{"compound": "CdGdPtGe2", "space_group": "I-4m2", "method": "PBEsol", "density of states within about 0.2 eV of the Fermi level [states/eV per atom]": 0.348, "spin polarisation near the Fermi level [%]": -36.55, "shear modulus (Hill average) [GPa]": 41.98, "Young's modulus (Hill average) [GPa]": 111.4, "elastic constant C11 [GPa]": 151.2, "elastic constant C12 [GPa]": 74.01}
{"compound": "NbHf2C3", "space_group": "P-3m1, No. 164", "method": "LDA", "density of states within about 0.2 eV of the Fermi level [states/eV per atom]": 0.266}